monoclinic Sb$_2$Te$_3$ in C2/m, No. 12 (temperature: 600, bands: hse06, carriers: electrons, doping: 19) was studied in phonons at Γ and the response to a field (r2SCAN+rVV10), where its static dielectric constant used in AMSET equals 81.1 and its ħω_po equals 15 meV.